First-principles data

With DFT-r2SCAN, we obtain for the Ag_Al defect in AlN (charge +1, 3 unpaired electrons) a smallest eigenvalue of the on-site force-constant matrix of Ag of 10.3 eV/Å², an on-site IFC of Ag (intermediate axis) of 10.5 eV/Å² and an on-site IFC of Ag (stiffest axis) of 10.5 eV/Å².